crystal, symmetry, system, functional, remark, result
trigonal thallium copper oxide (TlCu₃O₂), #164, (011̄1)-oriented surface, r2SCAN+rVV10, perhaps lowered by a distortion, surface energy σ 0.43 J/m2
tetragonal titanium tantalum sulfide (TiTa₃S₂), #129, -, vdW-DF3-opt2, -, crystallographic density Dx 10.87 g/cc; signed distance to the hull of all other phases (positive above) 64 meV/atom; density of states at the Fermi level 0.48 per eV per atom
monoclinic La₄W₆O₂₃F, #7, -, DFT-HSE06, -, volume 15.4 Å³/atom
Ni4Al3Ge, Im-3m, -, DFT-r2SCAN, -, bulk modulus 179 GPa
cubic Co-Be-Al compound Co₂BeAl, #225, -, DFT-r2SCAN, -, bulk modulus 202 GPa
tetragonal ThNTe, #129, -, DFT-r2SCAN, -, crystallographic density Dx 9.11 g/cc; signed distance to the hull of all other phases (positive above) 182 meV/atom; energy of cohesion 5.87 eV atom⁻¹; density of states at the Fermi level 0.74 per eV per atom
rhombohedral TlO(OH), #160, "scheme: MBD-FI, parts: layers", HSE06 without dispersion (on r2SCAN+rVV10's structures), -, HSE06 exfoliation energy without dispersion correction 42.3 meV/Å²
tetragonal copper indium iodide (CuInI₂), #122, (211)-oriented surface, r2SCAN+rVV10, -, surface energy σ 0.16 J/m2
monoclinic yttrium scandium bromide (YScBr₃), #12, -, HSE06+D3, -, calculated VBM–CBM gap 1.08 eV
CaF2-type NiSi₂, -, -, DFT-r2SCAN, -, net magnetization 0.00 μ_B/atom
Ag2CdSiSeS3, Cm, -, DFT-HSE06, -, calculated VBM–CBM gap 1.84 eV
InAl2Sb3, P63mc, -, r2SCAN+rVV10, -, signed distance to the hull of all other phases (positive above) 15 meV/atom